rhombohedral Ga2Al3PSb4 [R3m, #160]; DFT (r2SCAN); lattice constant a 4.258 Å; lattice constant c 52.17 Å; density 4.491 g/cm³; mean distance to the nearest neighbour 2.571 Å; shortest distance from P to its first shell of neighbours 2.381 Å; longest distance from P to its first shell of neighbours 2.542 Å
tetragonal ScZnGa5 [P4/mmm, #123]; DFT (PBEsol); bulk modulus 70 GPa